Compound, Symmetry, Theory, Result
VCu5Al2, P4/mmm, DFT (r2SCAN), mean atoms-in-molecules (AIM) charge on V 0.93 e; mean atoms-in-molecules (AIM) charge on Cu -0.77 e; mean atoms-in-molecules (AIM) charge on Al 1.45 e
La3Ga4Si6, P-3m1, DFT (r2SCAN), 4p orbital population per Ga atom (occupied states) 1.9; occupied Ga 4p band center relative to the Fermi level -4.33 eV; 3p orbital population per Si atom (occupied states) 2.8; occupied Si 3p band center relative to the Fermi level -3.29 eV
La5SbS4, Immm, r²SCAN+rVV10, mean atoms-in-molecules (AIM) charge on La 1.58 e; mean atoms-in-molecules (AIM) charge on Sb -1.66 e; mean atoms-in-molecules (AIM) charge on S -1.56 e
KF4, P4/mbm, DFT (r2SCAN), electric field gradient Vzz at K -0.85 ×10²¹ V/m²; ηQ(K) 0.80; magnitude of CQ(K) 1.25 MHz; highest-frequency K NQR line 0.686 MHz